At the r2SCAN-D4//ωB97X-D3(BJ) level, CF3⁻ formation from SnH(CF3) by gas-phase DEA with loss of neutral SnH (remark: not checked against measurements) shows an Eth (thermochemical, 0 K) of 0.66 eV.

According to PBE0-D3(BJ)//ωB97X-D3(BJ), the gas-phase dissociative ionization e⁻ + Au(C2H4) → Au + C2H4⁺ + 2 e⁻ (remark: not checked against measurements) has an Eth (thermochemical, 0 K) of 10.77 eV.

According to B2GP-PLYP-D3(BJ)//ωB97X-D3(BJ), the gas-phase dissociative ionization e⁻ + Te(NMe2) → Te + NMe2⁺ + 2 e⁻ (remark: not checked against measurements; a ground state's spin is unsure; the ion is taken intact, though it has a lower isomer) has an Eth (thermochemical, 0 K) of 10.71 eV.

According to CCSD(T)//ωB97X-D3(BJ), the capture of a free electron by vapor-phase W(CO)2(N2) with dissociation to W(CO)(N2)⁻ + CO (remark: not checked against measurements; some of this molecule's thresholds have a large triples correction) has an Eth (thermochemical, 0 K) of 0.86 eV.